Calculated properties

HgSc2S4 (Fd-3m, cubic)
functional: r2SCAN+rVV10
bulk modulus: 79 GPa

Mn15O16 (Cmmm, orthorhombic)
functional: r2SCAN+U
bulk modulus: 150 GPa

wadeite-type Rb2TiSi3O9
functional: r²SCAN
bulk modulus: 80 GPa

LiAgCdSiS4 (I-4, tetragonal)
functional: r2SCAN+rVV10
bulk modulus: 55 GPa

Fe3CoAl4 (P4/mmm, tetragonal)
functional: r²SCAN
bulk modulus: 145 GPa

Mn8Si3Sb3 (Fmm2)
functional: r²SCAN
bulk modulus: 52 GPa

LaCuTe2 (Pnma, orthorhombic)
functional: r2SCAN+rVV10
bulk modulus: 52 GPa

Tb2Ge2O7 (P1, triclinic)
functional: r2SCAN+rVV10
bulk modulus: 136 GPa

CaCu5-type ThFe5
functional: r²SCAN
bulk modulus: 129 GPa

IrAsS (Pmn2_1, orthorhombic)
functional: r²SCAN
bulk modulus: 173 GPa

YCo2B2 (I4/mmm, tetragonal)
functional: r²SCAN
bulk modulus: 155 GPa

Mn9Ge (P4/m, tetragonal)
functional: r²SCAN
bulk modulus: 79 GPa

double perovskite Ba2NiMoO6 (Fm-3m, cubic)
functional: r2SCAN+U
bulk modulus: 144 GPa

Al4HfS8 (P2/m)
functional: r2SCAN+D4
bulk modulus: 38 GPa

Ca3V17O20 (C2/m, monoclinic)
functional: r2SCAN+U
bulk modulus: 174 GPa

hexagonal Ge2Sb2Te5 (P-3m1)
functional: r2SCAN+rVV10
bulk modulus: 35 GPa
lab value: bulk modulus 44 GPa (trigonal, 298 K, Birch-Murnaghan fit, K' fixed at 4, high-pressure X-ray diffraction)

Mn3In3TiSbO12 (P1, triclinic)
functional: r2SCAN+U
bulk modulus: 166 GPa

SrCa2GeS4 (P21/c)
functional: r²SCAN
bulk modulus: 46 GPa

Fe4CoSb4 (I4/m, tetragonal)
functional: r²SCAN
bulk modulus: 65 GPa

Tm6ZnSb2 (P-62m, hexagonal)
functional: GGA-PBEsol
bulk modulus: 67 GPa

ZnAl2GeN4 (I-42m)
functional: r²SCAN
bulk modulus: 200 GPa

KSc2Ti2B6O2 (P-3m1, trigonal)
functional: r²SCAN
bulk modulus: 178 GPa

CsTa5W4Si18N36 (P-6, hexagonal)
functional: GGA-PBEsol
bulk modulus: 72 GPa

GaB31N32 (P-43m, cubic)
functional: r²SCAN
bulk modulus: 381 GPa